{"compound": "wurtzite GaN with Sc on 41.7% of the cation sites, with the dopants filling whole columns along c", "system": "stress-free, Ga28Sc20N48 cell, lowest unconstrained path found for polarization reversal in 48 formula units", "method": "DFT-LDA", "remark": "not checked against measurements", "switching barrier E_b [meV per formula unit]": 80.9}